[DFT-r2SCAN] NaHHf₂O₅ [Cm, monoclinic]: orientationally averaged effective hole mass (harmonic average) = 1.575 m₀
[DFT-r2SCAN] ordered Na₀.₈Li₀.₂H [I4/mmm, tetragonal]: orientationally averaged effective hole mass (harmonic average) = 0.851 m₀, G_H = 23.26 GPa, Young's modulus (Voigt–Reuss–Hill average) = 53.60 GPa, C11 = 58.14 GPa, C12 = 6.23 GPa
[LDA+U] SiWO5 [I4mm] (remark: doubtful): orientationally averaged effective hole mass (harmonic average) = 1.345 m₀
[DFT-PBEsol] AgPO₃ [R3m, rhombohedral]: orientationally averaged effective hole mass (harmonic average) = 3.323 m₀
[DFT-PBEsol] ZrSn3S8, sheet, -2.4% biaxial strain in its plane: orientationally averaged effective hole mass (harmonic average) = 0.322 m₀, strain energy = 12.99 meV atom⁻¹, mean in-plane stress (σ_xx + σ_yy)/2 (negative in compression) = -2.339 N/m
[SCAN] cubic PbZrO₃ (remark: doubtful): orientationally averaged effective hole mass (harmonic average) = 1.579 m₀
[DFT-PBE] Cs₂LaYZn₂Te₆ [C2/m, monoclinic]: orientationally averaged effective hole mass (harmonic average) = 0.423 m₀
[PBE+D3(BJ)] β-Si₃N₄ [P6₃/m, hexagonal]: orientationally averaged effective hole mass (harmonic average) = 0.989 m₀